First-principles data

- Ca2YTaN4 [P2/m]: HSE06 calculated band-gap energy 0.82 eV
- Y2Ge3 [P4/mbm]: r2SCAN Y 4d electron count per atom (filled states) 2.1, Y 4d-band center vs. EF (occupied states) -2.84 eV, Ge 4s electron count per atom (filled states) 1.4, Ge 4s-band center vs. EF (occupied states) -8.60 eV, Ge 4p electron count per atom (filled states) 2.8, Ge 4p-band center vs. EF (occupied states) -3.20 eV
- YAcW2N6 [C2/c]: r2SCAN electric field gradient Vzz at Y 4.88 ×10²¹ V/m², Y-site field-gradient asymmetry parameter 0.73, electric field gradient Vzz at Ac 35.1 ×10²¹ V/m², Ac-site field-gradient asymmetry parameter 0.50, electric field gradient Vzz at W 15.5 ×10²¹ V/m², W-site field-gradient asymmetry parameter 0.39
- Rh2SnAs [P21/m]: r2SCAN small-sphere absorption in water over the 400–700 nm range 14 μm²/μm³, small-sphere absorption in water over the 700–1350 nm range 3.6 μm²/μm³
- Rb3Dy2ErS6 [C2/m]: r²SCAN+rVV10 atomic volume 26.7 Å3/atom
- SrAuAl2 [Cmcm]: r2SCAN avg. Bader charge (Sr) 1.34 e, avg. Bader charge (Au) -2.62 e, avg. Bader charge (Al) 0.64 e
- MnIrGe2 [C2/m]: r2SCAN N(EF) with SOC 0.39 per eV per atom
- Sr3Mn2RhO9 [P-3m1]: r²SCAN+U Mn 3d electron count per atom (filled states) 4.8, Mn 3d-band center vs. EF (occupied states) -4.51 eV, Rh 4d electron count per atom (filled states) 6.8, Rh 4d-band center vs. EF (occupied states) -4.09 eV, O 2p electron count per atom (filled states) 5.1, O 2p-band center vs. EF (occupied states) -3.17 eV
- LaCoH6 [R-3m]: r2SCAN H 1s electron count per atom (filled states) 1.1, band center ε_1s − E_VBM of occupied H states -2.83 eV
- C10H24GaN3 [P-1]: r²SCAN+rVV10 E_form -0.11 eV/atom
- Cu2MnSnTe4 [I-42m], 119Sn Mössbauer spectrum: r²SCAN+rVV10 Sn Mössbauer isomer shift with respect to CaSnO3 or SnO2 2.10 mm/s, quadrupole splitting ΔEQ of Sn 0.04 mm/s, electric field gradient Vzz at Sn -0.47 ×10²¹ V/m², Sn-site field-gradient asymmetry parameter 0.35
- CaMgP2Se6 [R3]: r²SCAN+rVV10 shifted to the HSE06 gap E_onset (direct absorption, α = 1/μm) 3.39 eV, calculated absorption onset relative to the band gap 0.31 eV, E_onset (direct absorption, α = 10/μm) 3.76 eV, direct contribution to the absorption coefficient at 589 nm 0.00 per μm, η_max of an ideal 0.5 μm thick solar cell (direct transitions only) 2.1 %
- Sc3CrS6 [R-3]: r²SCAN shifted to the HSE06 gap calculated absorption onset relative to the band gap 0.32 eV, E_onset (direct absorption, α = 10/μm) 2.23 eV, direct contribution to the absorption coefficient at 589 nm 6.6 per μm, η_max of an ideal 0.5 μm thick solar cell (direct transitions only) 18.7 %
- SmCu2Si2 [I4/mmm]: r2SCAN real part of the dielectric function at 633 nm -0.02, imaginary part of the relative permittivity at 633 nm 20
- NaV3O6(SO4)2 [R32]: r2SCAN effective mass of holes in the a–b plane 2.8 m_0
- Y6Bi5Se [C2/m]: r²SCAN+rVV10 unscreened free-electron (Drude) plasma energy 2.95 eV, smallest principal Drude plasma energy ħω_p 2.88 eV, first (lowest) plasmon energy 0.74 eV, above-plasmon transparency window width 0.04 eV, solar absorptivity of the opaque material 61 %, daylight transmission at 10 nm thickness 32 %